Formula; System; Functional; Remark; Result
HfO2(-111) (monoclinic, hydroxylated, 2.3 terminal OH + 2.3 bridging OH + 2.3 H2O per nm²); "surface O atom (bonded to H and Hf; accepting an H bond from N; level with the adsorbate-free surface's top heavy atom) beside reacted Zr(NMe2)4 (turned into C8H26N4Zr (with H2 from the slab, on O)), adsorption density 0.76 nm⁻²"; r2SCAN ΔSCF on r2SCAN+rVV10 geometries; "its lab check passed, but had no case like this; other products may be lower"; "core-level O 1s binding energy (from the vacuum level of the adsorbate-free surface, calibrated to one measured line) 535.52 eV; core-level O 1s binding-energy shift (relative to the substrate's own line) 0.78 eV; initial-state part of the O 1s shift (relative to the substrate's own line) -0.18 eV; final-state (screening) part of the O 1s shift (relative to the substrate's own line) 0.96 eV"
4H-SiC(0001), with one OH on each top Si atom; "surface O atom (bonded to Si, and to Ti of the adsorbate; level with the adsorbate-free surface's top heavy atom) beside the adsorbed product of the step O-H* + Ti(NMe2)4 → O-Ti(NMe2)3* + HNMe2, coverage 1.02 per nm²"; r2SCAN ΔSCF on r2SCAN+rVV10 geometries; "its lab check passed, but had no case like this; an idealized termination; the product may have lower forms"; core-level O 1s binding energy (from the vacuum level of the adsorbate-free surface, calibrated to one measured line) 535.08 eV
hydroxyl-terminated hexagonal La2O3(0001) with a surface OH density of 10.0 nm⁻²; "surface O atom (bonded to 5 La; 3.3 Å below the adsorbate-free surface's top heavy atom) beside the adsorbed product of the step O-Zr(NEtMe)3* + H2O → O-Zr(NEtMe)2(OH)* + HNEtMe (earlier: Zr(NEtMe)4 binds at O-H and loses NEtMe as HNEtMe), adsorption density 0.83 nm⁻²"; HSE06 ΔSCF on r2SCAN+rVV10 geometries; "its lab check passed, but had no case like this; one of several forms of this termination; the surface is metastable, as it has a lower form; the product may have lower forms; a little less sure, as it converged slowly"; core-level O 1s binding energy (from the vacuum level of the adsorbate-free surface, calibrated to one measured line) 531.57 eV
Si(100)-(2×1), with one NH2 and one H on each dimer, and every NH2 on the same side of the row; "O atom (bonded to 2 Si of the surface; O-surface Si 1.65 to 1.67 Å) of reacted RuO4 (split into ORu (on Si) and 3 × O (on Si)), coverage 0.85 per nm²"; r2SCAN ΔSCF on r2SCAN+rVV10 geometries; "its lab check passed, but had no case like this; other products may be lower"; core-level O 1s binding energy (from the vacuum level of the adsorbate-free surface, calibrated to one measured line) 535.42 eV
(0001)-oriented α-Al2O3 with its surface hydroxylated to 15.3 bridging OH per nm²; "surface O atom (bonded to 2 Al, and to Si of the adsorbate; level with the adsorbate-free surface's top heavy atom; one of 2 alike) beside the adsorbed product of the step O-H* + O-SiH(NMe2)2* → (O)2SiH(NMe2)* + HNMe2 (earlier: SiH(NMe2)3 binds at O-H and loses NMe2 as HNMe2), adsorption density 0.73 nm⁻²"; PBEsol ΔSCF on r2SCAN+rVV10 geometries; "its lab check passed, but had no case like this; the product may have lower forms"; "core-level O 1s binding energy (from the vacuum level of the adsorbate-free surface, calibrated to one measured line) 535.10 eV; core-level O 1s binding-energy shift (relative to the substrate's own line) 0.76 eV"
hydroxyl-covered wurtzite-type ZnO(0001) bearing 5.6 bridge-bonded OH groups per square nanometer; "surface O atom (bonded to Zn, and to Ti of the adsorbate; 0.6 Å above the adsorbate-free surface's top heavy atom) beside the adsorbed product of the step O-H* + Ti(OiPr)4 → O-Ti(OiPr)3* + iPrOH, adsorption density 0.92 nm⁻²"; HSE06 ΔSCF on r2SCAN+rVV10 geometries; "its lab check passed, but had no case like this; the slab has an unscreened polarization field; the slab's own field lowers the top's lines by roughly 0.2 eV against the substrate's; the product may have lower forms"; "core-level O 1s binding energy (from the vacuum level of the adsorbate-free surface, calibrated to one measured line) 532.58 eV; core-level O 1s binding-energy shift (relative to the substrate's own line) -0.53 eV"
pristine GaN(10-10); "O atom (in C6O5W; bonded to C, and to Ga of the surface; O-C 1.19 Å, O-surface Ga 2.14 Å) of reacted W(CO)6 (split into C6O5W (on Ga and N) and O (on Ga)), adsorption density 1.01 nm⁻²"; PBEsol ΔSCF on r2SCAN+rVV10 geometries; "its lab check passed, but had no case like this; other products may be lower"; core-level O 1s binding energy (from the vacuum level of the adsorbate-free surface, calibrated to one measured line) 537.88 eV
clean W(110) surface; "O atom (in C5H7CuO2; bonded to C and Cu) of the adsorbed product of the step Cu(acac)2 → Cu(acac)* + acac*, adsorption density 0.88 nm⁻²"; r2SCAN ΔSCF on r2SCAN+rVV10 geometries; "its lab check passed, but had no case like this; the product may have lower forms"; core-level O 1s binding energy (from the Fermi level, calibrated to one measured line) 531.27 eV
α-cristobalite SiO2(101) with 4.9 single silanols per nm²; "surface O atom (bonded to Si, and to Bi of the adsorbate; 0.4 Å below the adsorbate-free surface's top heavy atom) beside the adsorbed product of the step O-BiCl2* + Sb(SiMe3)3 → O-BiCl(Sb(SiMe3)2)* + SiMe3Cl (earlier: BiCl3 binds at O-H and loses Cl as HCl), coverage 0.61 per nm²"; HSE06 ΔSCF on r2SCAN+rVV10 geometries; "its lab check passed, but had no case like this; the product may have lower forms; less sure, as electrons probably drifted into a level that the hole pulls down"; "core-level O 1s binding energy (from the vacuum level of the adsorbate-free surface, calibrated to one measured line) 536.22 eV; core-level O 1s binding-energy shift (relative to the substrate's own line) -1.73 eV"
β-Ga2O3 (010) surface without adsorbates; "surface O atom (bonded to 2 Ga, and to Si of the adsorbate; 0.9 Å above the adsorbate-free surface's top heavy atom) beside reacted SiHMe3 (split into C3H9Si (on O) and H (on Ga)), adsorption density 0.73 nm⁻²"; r2SCAN ΔSCF on r2SCAN+rVV10 geometries; "its lab check passed, but had no case like this; the surface is metastable, as it has a lower form; other products may be lower"; "core-level O 1s binding energy (from the vacuum level of the adsorbate-free surface, calibrated to one measured line) 537.39 eV; core-level O 1s binding-energy shift (relative to the substrate's own line) 1.05 eV; initial-state part of the O 1s shift (relative to the substrate's own line) 0.78 eV; final-state (screening) part of the O 1s shift (relative to the substrate's own line) 0.27 eV"
clean Cu(111) surface; "O atom (in OH; bonded to H, and to 3 Cu of the surface) of the adsorbed product of the step H2O → OH* + H* (H2O dissociates at a bond to H), adsorption density 1.14 nm⁻²"; r2SCAN ΔSCF on r2SCAN+rVV10 geometries; the product may have lower forms; core-level O 1s binding energy (from the Fermi level, calibrated to one measured line) 531.20 eV
orthorhombic Hf0.5Zr0.5O2 thin film between (111)-oriented TiN electrodes; "added O atom (bonded to 3 Ti at 2.20 to 2.27 Å and 2 Zr at 2.23 to 2.34 Å; 1.4 Å outside the electrode's outer plane that the polarization points towards) at interstitial O (1.4 Å outside the electrode's outer plane that the polarization points towards) in a stack"; LAK ΔSCF on r2SCAN geometries; "atoms' shifts narrowly missed their lab check; one small model of the interface; the stack's own moments are left out; the oxide's binding energies are probably too high"; core-level O 1s binding energy (from the Fermi level, calibrated to one measured line) 531.32 eV